First-principles data

[HSE12s] Al₂ZnB₆ in P6/mmm, P6/mmm order with 42% unlike pairs: average DOS within approximately ±0.4 eV of the Fermi level = 0.089 states/eV per atom
[r²SCAN+rVV10] SnAl₂GaRhSc₃Ge in Imm2: average DOS within approximately ±0.4 eV of the Fermi level = 0.331 states/eV per atom
[DFT-PBEsol] Al₆RhIrW₄ in P3̄m1: average DOS within approximately ±0.4 eV of the Fermi level = 0.417 states/eV per atom
[r²SCAN+rVV10] W₄TiSe₁₀ in P3̄m1: average DOS within approximately ±0.4 eV of the Fermi level = 0.427 states/eV per atom
[BLYP] TiW₃Zr₂C₆ in P4mm: average DOS within approximately ±0.4 eV of the Fermi level = 0.398 states/eV per atom
[DFT (LDA)] ordered Ru₂Si₀.₅Ge₀.₅ in Pmn2₁: average DOS within approximately ±0.4 eV of the Fermi level = 0.853 states/eV per atom
[DFT (r2SCAN)] Pt₃Mn in P4/mmm, +0.8% biaxial strain in the (001) plane: average DOS within approximately ±0.4 eV of the Fermi level = 0.851 states/eV per atom, maximum local spin moment = 3.933 μB, average in-plane stress (tensile positive) = 2.247 GPa [experiment: unstrained Pt3Mn (Pm-3m): ordered moment 3.6 μB (for Mn)]
[TM] Pd6Au5Ag in P2/m (remark: doubtful: the average over energy may be far from the value at the Fermi level itself, and can even change the other way): average DOS within approximately ±0.4 eV of the Fermi level = 0.785 states/eV per atom